Q: What does r2SCAN+rVV10 give for IrIBr2 (C2/m, No. 12)?
A: The m_e* is 1.61 m_0.

Task: estimate the r²SCAN result for Rb2CdCl2F2 (I4/mmm, No. 139).
Answer: high-frequency dielectric constant ε_∞ 2.54

Q: What does r2SCAN+rVV10 give for LaCu4PO (P-3, No. 147)?
A: The largest plasma energy ħω_p along any direction is 2.78 eV and the difference between the maximum and minimum plasma frequencies is 1.71 eV.

Task: estimate the HSE06 result for potassamide (KNH2) (P21/m, No. 11).
Answer: calculated band-gap energy 3.7 eV

Task: estimate the r²SCAN result for ordered TlBiTe0.5Se1.5 (R3m, No. 160).
Answer: density ρ 7.85 g/cm³, energy relative to competing phases 5 meV per atom and cohesive energy 2.79 eV atom⁻¹

Q: What does r²SCAN give for ThRhPd2 (P4/mmm, No. 123)?
A: The ρ_ph(300 K) along the best-conducting direction (r2SCAN) is 10.39 μΩ·cm, the r2SCAN electrical resistivity anisotropy ratio (max/min) is 1.17, the electrical resistivity due to phonon scattering at 77 K, calculated with Ziman's formula and the r2SCAN functional is 2.21 μΩ·cm, the phonon-limited (1/ρ)(dρ/dT) at T = 300 K from r2SCAN is 0.35 % per K, the Drude scattering time τ at 300 K is 18.4 fs and the r2SCAN plasma frequency is 4.81 eV.

Task: estimate the r2SCAN with the coupling to phonons result for D022 HfGa3.
Answer: r2SCAN Sommerfeld coefficient 2.89 mJ/(mol K²)

Task: estimate the r²SCAN result for ordered CoSb0.5As0.5 (P-6m2, No. 187).
Answer: transport spin polarization (negative if minority spins dominate) 0.0 %